Simulation summary

Formula; System; Functional; Remark; Integral reaction energy at this coverage, averaged from zero coverage [eV]; Interval-averaged reaction energy (coverage from 12.0/nm² to the current coverage) [eV]
S-covered RuAl(110) at a coverage of 16.0 S atoms/nm², starting from the clean surface; reaction 1/2 S2(g) → S(surface), 1.00 nm² cell; RPBE//r²SCAN+rVV10; "r2SCAN+rVV10 missed its lab check; a rebuilt layer, which a real surface needn't reach; r2SCAN+rVV10's magnetism here may be an artefact"; -1.46; -0.82